At the r2SCAN meta-GGA level, C on Si's site next to S on C's site in 4H-SiC (P63mc) (4H polytype, charge 0, Cs symmetry, atom: the defect's C, with 3 C as neighbours) shows a single-atom (Einstein) wavenumber (stiffest axis, with all other atoms held) of 727 cm-1, a single-atom (Einstein) wavenumber (middle axis, with all other atoms held) of 713 cm-1 and a single-atom (Einstein) wavenumber (softest axis, with all other atoms held) of 517 cm-1.
At the r2SCAN meta-GGA level, C on O's site next to C on Si's site in α-quartz SiO2 (P3221) (charge 0, C1 symmetry, atom: the defect's C nearest to O, with 2 O and 1 C as neighbours) shows a single-atom (Einstein) wavenumber (stiffest axis, with all other atoms held) of 1328 cm-1, a single-atom (Einstein) wavenumber (middle axis, with all other atoms held) of 1103 cm-1 and a single-atom (Einstein) wavenumber (softest axis, with all other atoms held) of 567 cm-1.